First-principles data

According to r2SCAN + transition-state theory with r2SCAN vibrations, a single Mo adatom on the Si-terminated C11b MoSi2(112) surface (terminating atoms displaced, lowest energy found at the periodicity of the truncated bulk) (remark: this method missed its lab check on pure metals' adatoms; a lower path may exist; may depend on the cell's size; uses lower magnetic states in which it wasn't relaxed; this form of the face wouldn't be stable in equilibrium) has a log10 of the defect diffusion coefficient along [11-1] in cm²/s at 300 °C of -14.7.
According to RPBE + transition-state theory with r2SCAN vibrations, the W vacancy at the Si-terminated C11b WSi2(112) surface (terminating atoms displaced, lowest energy found at the periodicity of the truncated bulk) (remark: the same calculation in r2SCAN missed its lab check on pure metals' adatoms; its lowest form is Si vacancy plus W vacancy plus Si adatom; a lower path may exist; may depend on the cell's size; this form of the face wouldn't be stable in equilibrium; an unusually large prefactor, for which the harmonic approximation is untested) has a decimal logarithm of the defect diffusivity in cm²/s for surface migration across [11-1] at 300 °C of -34.8.